Computed values

crystal & method & remark & thermochemical threshold at 0 K [eV] \\
\hline
gas-phase dissociative electron attachment e⁻ + AsCl2(NEtMe) → AsCl(NEtMe)⁻ + Cl & B2GP-PLYP-D3(BJ)//ωB97X-D3(BJ) & not checked against measurements & 1.92 \\
dissociative attachment of a free electron to SeOF3 (gas phase, products SeF3⁻ and O) & ωB97M-V//ωB97X-D3(BJ) & not checked against measurements & -0.60 \\
the gas-phase dissociative electron attachment e⁻ + ZnMe(NEtMe) → ZnMe⁻ + NEtMe & CCSD(T)//ωB97X-D3(BJ) & not checked against measurements & 2.40 \\
the gas-phase dissociative ionization e⁻ + S(OH)(OiPr) → S(OiPr) + OH⁺ + 2 e⁻ & r2SCAN-D4//ωB97X-D3(BJ) & not checked against measurements & 15.97 \\